Simulation summary

Calculations on Ni substituting for Co at the coincidence interface of Si-terminated CoSi2(111) with β-Si3N4(0001) (substituting on the most compressed Co site, one solute atom per 0.49 nm², matched at 4:1 surface cells, rotated by 0°, Si3N4 strained by -1.2% and -1.2%) with r2SCAN (remark: not checked against measurements; an idealized interface, with no sites tried inside the Si3N4; depends on the coverage, as the cell is narrow) yield an E_seg relative to a substitutional site in bulk CoSi2 (negative if bound) of 0.18 eV.